Computed values

Compound	Symmetry	Functional	Remark	Energy of mixing from Ga2STe2 and In2STe2 in the Cc structure [meV/atom]
monoclinic InGaSTe₂	Cc	HSE06 hybrid DFT	doubtful: it includes the strain energy of another functional's geometry	0.617